Computed values

Q: What does r2SCAN+U give for TiV2O6 (Cm)?
A: The shear modulus is 79 GPa and the Young's modulus is 202 GPa.

Q: What does HSE06 give for monoclinic BaCaTaN3 (#9)?
A: The calculated direct band gap is 3.52 eV.

Q: What does r2SCAN give for hexagonal WRe3C2 (#187)?
A: The Fermi velocity (RMS average) is 5.54 10⁵ m/s, the Drude plasma frequency for E ∥ a is 4.26 eV, the ωp,b is 4.26 eV and the unscreened plasma frequency along c is 3.39 eV.

Q: What does HSE06 give for monoclinic SrLa2O2(O2)2 (#12)?
A: The ω of the strongest Raman mode in HSE06 is 944 cm-1, the HSE06 Raman efficiency of the most intense line above 50 cm⁻¹ is 116.8 10⁻⁹ per cm and steradian, the HSE06 Raman efficiency summed over all non-longitudinal modes above 50 cm⁻¹ is 416.3 10⁻⁹ per cm and steradian, the HSE06 area fraction of the strongest peak in the Raman spectrum is 28 % and the ω_max(Γ) in HSE06 without LO-TO splitting is 944 cm-1.